Au5ZnSb (space group P4/mmm)
functional: r2SCAN
field gradient Vzz (Zn): -0.50 ×10²¹ V/m²
field gradient's asymmetry (Zn): 0.00
quadrupole coupling size (Zn): 1.47 MHz
highest NQR line (Zn): 0.441 MHz
field gradient Vzz (Sb): 7.48 ×10²¹ V/m²
field gradient's asymmetry (Sb): 0.00

SnHgLi$_{6}$ (space group R$\bar{3}$m), Sn-119 Moessbauer spectrometry
functional: r2SCAN
isomer shift against CaSnO3 or SnO2 (Sn): 1.85 mm/s
quadrupole splitting (Sn): -0.49 mm/s
field gradient Vzz (Sn): 5.94 ×10²¹ V/m²
field gradient's asymmetry (Sn): 0.00

AgCu$_{2}$SrSb$_{2}$ (space group P$\bar{3}$m1)
functional: r2SCAN
reflectance (450 nm): 44 %
reflectance (550 nm): 40 %
reflectance (633 nm): 33 %
reflectance (650 nm): 32 %

K2CdHfS4 (space group P2/m)
functional: r2SCAN
volume: 24 Å³ per atom

CdNaF$_{4}$ (space group P2$_{1}$/c)
functional: r2SCAN
energy above hull: 61 meV/atom
cohesive energy: 3.12 eV/atom
density: 3.98 g/cm³

Ag2HgAuCl6 (space group P1)
functional: HSE06
calculated least direct gap: 1.59 eV
calculated band gap with spin-orbit coupling: 1.49 eV

CrK$_{3}$Br$_{6}$ (space group P2$_{1}$/c)
functional: r2SCAN+U+rVV10
electrons per atom (filled shells, K 3p): 6.0
band centre from the valence band top (filled shells, K 3p): -11.83 eV
electrons per atom (filled shells, Cr 3d): 4.5
band centre from the valence band top (filled shells, Cr 3d): -1.92 eV
electrons per atom (filled shells, Br 4p): 5.6
band centre from the valence band top (filled shells, Br 4p): -1.15 eV

In$_{2}$RuCoLa$_{6}$ (space group Fm$\bar{3}$m)
functional: r2SCAN
reflectance (450 nm): 47 %
reflectance (550 nm): 52 %
reflectance (633 nm): 53 %
reflectance (650 nm): 55 %